compound; space group; case; functional; remark; result
TaB2; P6/mmm; indium at the tantalum position (InTa); optB86b-vdW on r2SCAN geometries; not checked against measurements; solution energy (against bulk In and bulk Ta) 5.41 eV
amorphous indium gallium oxide with an atomic In:Ga ratio of 1:1; -; "O atom (bonded to 1 In and 2 Ga; 2.60 Å from the defect) at an O vacancy with one H 2.1 Å away (charge -1; as H on metal; the missing O was bonded to 2 In and 1 Ga; the metals nearest to the vacant site are Ga at 1.6 Å, In at 2.0 Å, In at 2.2 Å, In at 3.7 Å and Ga at 3.7 Å)"; HSE06 on r2SCAN geometries; "such values missed their lab check; a learned potential made the glass; it may ionize in a larger cell; metals trap two of the electrons, and in HSE06 such forms are almost never as stable as charge +1"; quadrupole coupling C_Q of ¹⁷O 5.84 MHz
wurtzite AlN; -; strontium at the aluminum position (SrAl), charge 0, spin 1/2, about Cs symmetry, nucleus: Al with 4 N at 1.87 to 1.90 Å, 4.48 Å from the atom with the most spin, mean of 2 alike; DD-PBE0 on HSE06 geometries; the isotropic part lacks core polarization; "isotropic ²⁷Al hyperfine coupling a 4.15 MHz; axial ²⁷Al hyperfine coupling b (A∥ = a + 2b) 1.68 MHz"
gaseous La(NH2)(NMe2)2; -; name: amidobis(dimethylamido)lanthanum; binary-encounter-Bethe (BEB) theory on G0W0 levels//ωB97X-D3(BJ); not checked against measurements; "total electron-impact ionization cross section at 8 eV 0.178 Å²; total electron-impact ionization cross section at 10 eV 1.40 Å²; total electron-impact ionization cross section at 12 eV 3.13 Å²; total electron-impact ionization cross section at 15 eV 6.12 Å²; total electron-impact ionization cross section at 20 eV 12.1 Å²; total electron-impact ionization cross section at 30 eV 20.1 Å²"
substitutional C on an O site with added H near the amorphous HfO2/amorphous In2O3 interface; -; within non-crystalline In2O3, 2.3 Å from interface no. 1; HSE06; "one site in one model; includes a wider rearrangement of the stack; an unsure charge correction; the passivant doesn't stay bonded at the defect; its depth differs with its charge; not checked against measurements"; "binding energy (positive if bound) relative to a free H atom (Fermi level at the VBM of amorphous In2O3) 4.91 eV; binding energy (positive if bound) relative to a free H atom (Fermi level at mid-gap of amorphous In2O3) 3.89 eV; binding energy (positive if bound) relative to a free H atom (Fermi level at the CBM of amorphous In2O3) 2.88 eV"
bixbyite In2O3; -; interstitial fluorine complexed with gallium at the indium position (F(i)–Ga(In)), charge 0, spin 1/2, on the In site with 6 O at a mean 2.18 Å, about C1 symmetry, nucleus: O with 1 Ga at 1.95 Å and 2 In at 2.24 to 2.32 Å, with the most spin; HSE06; -; "isotropic ¹⁷O hyperfine coupling a -52.9 MHz; axial ¹⁷O hyperfine coupling b (A∥ = a + 2b) -128 MHz; quadrupole coupling eQVzz/h of ¹⁷O -12.9 MHz; field-gradient asymmetry η 0.25; net spin on the atom (in its Voronoi cell) 0.847 electrons; net s spin on the atom (in its PAW sphere) 0.013 electrons"
HfZrO4; Pc; N on O's site next to Y on Zr's site, polar orthorhombic phase, Hf and Zr in alternate (001) planes, charge +3, spin 1/2, on the O site with 1 Hf and 2 Zr at a mean 2.11 Å, about C1 symmetry, nucleus: Hf with 6 O at 1.98 to 2.24 Å and 1 N at 2.25 Å, 2.25 Å from the atom with the most spin; PBEsol on HSE06 geometries; -; net spin on the atom (in its Voronoi cell) 0.021 electrons
zinc-blende AlAs; F-43m; interstitial F, charge -1, no free-carrier scattering, 1e20 defects/cm³; r2SCAN + T-matrix and Boltzmann transport; "this method missed its lab check on dopants that give free carriers; the defect's scattering is probably a little low"; "lattice thermal conductivity at 300 K (free paths limited by boundaries to 20 nm) 7.17 W/(m K); lattice thermal conductivity at 300 K (free paths limited by boundaries to 100 nm) 15.4 W/(m K); lattice thermal conductivity at 300 K (free paths limited by boundaries to 1000 nm) 29.6 W/(m K)"
OH/H-terminated Si0.5Ge0.5(100), OH on the dimer Si and H on the dimer Ge, alternating sides along the row; -; reaction O-H* + TiCl4 → O-TiCl3* + HCl (first ligand exchange), 1.22 nm² slab cell; r2SCAN+rVV10; one random arrangement of the alloy; "H-Cl distance at the transition state (a bond that the reaction forms) 1.55 Å; Ti-O distance at the transition state (a bond that the reaction forms) 1.88 Å; O-H distance at the transition state (a bond that the reaction breaks) 1.21 Å; Ti-Cl distance at the transition state (a bond that the reaction breaks) 2.91 Å; lower bound on the transition state's imaginary frequency 524 cm-1"
H_i defect in amorphous In-W oxide, cation ratio In:W = 14:1; -; structure 4, 156 atoms per cell, EF = EC, μ = ½E(H2); HSE06 (relaxed in HSE06); "a learned potential made the glass; the activation energy is too high, to judge by measurements on In-Ga-Zn oxides"; lowest formation energy plus long-range migration barrier (charge +1) -0.29 eV
film of Hf0.5Zr0.5O2 on SiO2-covered Si(001); -; "interstitial H (charge -1; 1.8 Å into the amorphous SiO2 from the SiO2/Hf0.5Zr0.5O2 interface nearest the channel's lower face; nearest its centre are H at 0.0 Å, Hf at 1.9 Å and O at 2.6 Å) in a stack"; PBEsol on HSE06 geometries; "atoms' shifts narrowly missed their lab check; one small model of the interface"; "initial-state Hf 4f binding-energy shift caused by the defect (one atom 1.9 Å from the defect's centre) -0.95 eV; initial-state O 1s binding-energy shift caused by the defect (one atom 2.6 Å from the defect's centre) -0.69 eV; initial-state O 1s binding-energy shift caused by the defect (one atom 2.7 Å from the defect's centre, the lower in value of 2 sorts there) -0.66 eV; initial-state O 1s binding-energy shift caused by the defect (one atom 2.7 Å from the defect's centre, the higher in value of 2 sorts there) -0.55 eV; initial-state O 1s binding-energy shift caused by the defect (one atom 2.9 Å from the defect's centre) -0.23 eV; initial-state O 1s binding-energy shift caused by the defect (one atom 3.0 Å from the defect's centre) -0.39 eV"
the gas-phase dissociative electron attachment e⁻ + InMe2Ph → InMe2 + Ph⁻; -; -; CCSD(T)//ωB97X-D3(BJ); not checked against measurements; thermochemical threshold energy at 0 K 2.15 eV
tungsten substituted for nickel at the (011) twin boundary in MnP-structured NiSi; -; with 1.51 solute atoms per square nanometre; RPBE; not checked against measurements; segregation energy from the same sort of site in bulk NiSi (negative if bound) (most stable site) -0.15 eV
the reaction 6 Cu(s) + O3(g) → 3 Cu2O(s); -; -; rev-vdW-DF2; not checked against measurements; "electronic reaction energy -5.54 eV; reaction free energy with each gas at 1 bar (200 °C) -4.78 eV; reaction free energy with each gas at 1 bar (300 °C) -4.64 eV; reaction free energy with each gas at 1 bar (400 °C) -4.49 eV"
a single Ge adatom on TiN(111), with a full layer of NH in the places of the next N; -; -; transition-state theory on RPBE with r2SCAN+rVV10's prefactor; "the same calculation in r2SCAN+rVV10 missed its lab check on barriers; an idealized termination"; "rate per path of hopping in the easiest direction (25 °C) 4100 s⁻¹; rate per path of hopping in the easiest direction (100 °C) 270000 s⁻¹; rate per path of hopping in the easiest direction (250 °C) 3.2e+07 s⁻¹; rate per path of hopping in the easiest direction (400 °C) 4.6e+08 s⁻¹"
Si(100)-(2×1), with one OH and one H on each dimer, and every OH on the same side of the row; -; "reaction O-H* + O-Zr(C5H5)(NMe2)2* → (O)2Zr(C5H5)(NMe2)* + HNMe2 (later ligand exchange; following O-H* + ZrCp(NMe2)3 → O-Zr(C5H5)(NMe2)2* + HNMe2; the grafted Zr is bonded to one O of the surface), 1.18 nm² cell"; r2SCAN+rVV10; "not checked against measurements; may be largely strain"; "reaction energy (to the separated products) 0.02 eV; reaction energy (to the adsorbed products, before desorption) -0.61 eV; desorption energy of the gaseous product 0.63 eV"
[Cu(C2H4NO2)(H2O)](aq); -; "T-shaped, singlet, ligand bound by 1 O on N and 1 carbonyl O, protonated at amide N; ligand, in any protonation state: acetohydroxamate"; ωB97M-V/SMD//B3LYP-D4 with 12 explicit outer waters; -; total intrinsic atomic orbital charge on the outer waters -0.10 e
exchange reaction WHF5(g) + AlH3(g) → WH2F4(g) + AlH2F(g); -; -; ωB97X-D3(BJ); -; "W-H distance (new bond in the first product) 1.67 Å; W-H Mayer bond order (new bond in the first product) 0.94; Hirshfeld charge on the W in the first product 0.83 e; Al-F distance (new bond in the second product) 1.66 Å; Al-F Mayer bond order (new bond in the second product) 1.08; Hirshfeld charge on the Al in the second product 0.61 e"
amorphous Si4O5N2; -; reaction Si-N + HBr → Si-Br + H-N of one molecule with one Si-N bond, at one 1.73 Å bond picked as typical, with the attacked Si bonded to 2 O and 2 N, and the leaving N to 3 Si at angles of 107° and 129° to the bond, with the molecule beside it, before it reacts; r2SCAN+rVV10; a learned potential made the glass; "distance from the attacked Si to the leaving N 1.73 Å; distance from the attacked Si to the molecule's Br 4.86 Å; distance from the molecule's Br to the transferred H 1.44 Å; distance from the leaving N to the transferred H 5.69 Å"
interstitial H near the interface of SiO2 on relaxed Si0.25Ge0.75(001); -; 0.4 Å into the Si0.25Ge0.75 from interface 1, 2 Si neighbours at charge +1, 1 Si at charge -1; HSE06; "one site in one model; a metastable level; this method missed its lab check"; "transition level above valence band of Si0.25Ge0.75 (+1/0) 0.72 eV; transition level below conduction band of Si0.25Ge0.75 (+1/0) 0.11 eV; transition level above valence band of amorphous SiO2 (+1/0) 5.08 eV; transition level below conduction band of amorphous SiO2 (+1/0) 2.39 eV"
the reaction Ru(cymene)(chd)* → Ru(chd)* + cymene* on Ru(10-11); -; chd: 1,3-cyclohexadiene, cymene: p-cymene; rev-vdW-DF2; "this method missed its lab check; the program warned about an electronic state; the path may rise further; only an estimate, as no saddle converged"; "activation barrier from the adsorbed reactant 1.36 eV; energy of the transition state relative to the gas-phase reactant -0.63 eV"
gaseous GeF4(OH2); -; name: aquatetrafluorogermanium; binary-encounter-Bethe (BEB) theory on G0W0 levels//ωB97X-D3(BJ); not checked against measurements; "electron-impact ionization rate coefficient (Maxwellian electrons, kT = 2 eV) 2.3e-17 m³/s; electron-impact ionization rate coefficient (Maxwellian electrons, kT = 3 eV) 4.1e-16 m³/s; electron-impact ionization rate coefficient (Maxwellian electrons, kT = 5 eV) 4.9e-15 m³/s; electron-impact ionization rate coefficient (Maxwellian electrons, kT = 10 eV) 4e-14 m³/s"
bare Rh(111) substrate; -; ordered monolayer of the alkyne C14H26 (R-C≡CH → RCC* + ½ H2, R = dodecyl), 5.36 molecules/nm², 1 per cell; optB88-vdW on rev-vdW-DF2 geometries; "not checked against measurements; noisy by about 0.05 eV"; work function of the uncoated surface 5.47 eV
ZrSi2; Cmcm; P migration by the interstitial mechanism, at rest P takes a site of Si and pushes that atom out, at the highest saddle for diffusion within the (010) plane, P next to 4 Si and 4 Zr, host Si displaced off the lattice sites; r²SCAN; rough, from a coarse k-mesh; relaxation volume 18.8 Å³